Simulation summary

CaAl2C2 [P-3m1], temperature: 300 by Boltzmann equation in r²SCAN -> mean lattice thermal conductivity in r2SCAN at 300 K 29.0 W/(m K), lattice thermal conductivity in its worst direction at 300 K by the Boltzmann equation in r2SCAN 19.19 W/(m K), ratio of the best direction's lattice thermal conductivity to the worst's at 300 K by the Boltzmann equation in r2SCAN 1.77, mean width of the phonons, as a share of their frequency, at 300 K by the Boltzmann equation in r2SCAN 0.74 %, share of the lattice thermal conductivity that is tunnelling between modes at 300 K by the Boltzmann equation in r2SCAN 0.48 %
CuAlSiAs2S [C2221] by r²SCANh (remark: without LO-TO splitting) -> highest zone-center phonon 456 cm-1
NaCa2PbSe3Br [Pmmm] by r2SCAN -> formation energy -1.67 eV/atom
Y4CON2 [R-3m] by PBEsol -> bulk modulus 150 GPa
ThMo6Se2S6 [P-1] by r2SCAN -> shear modulus 56 GPa, Young's modulus 142 GPa
Cs3Bi (cesium bismuthide) [Fm-3m], temperature: 300, bands: hse06, carriers: electrons, doping: 19 by strained cells' levels (r²SCAN, without spin-orbit coupling) -> electrons' deformation potential 2.7 eV
BaCaZn2O4 [P21/c] by r2SCAN -> volume 14.0 Å³/atom
YRuWO6 [Pna21] by HSE06 -> calculated least direct gap 1.59 eV
Rb3As9P2 [Pbcn] by r²SCAN+rVV10 -> volume 31.9 Å³/atom
SrMnVO5 [Pbam] by r2SCAN -> magnetic moment 0.00 μB/atom
Cs2Mg2W3O12 [P213] by r²SCAN+U -> shear modulus 30 GPa, Young's modulus 74 GPa
W4GeSi7 [P4mm] by r2SCAN -> magnetic moment 0.00 μB/atom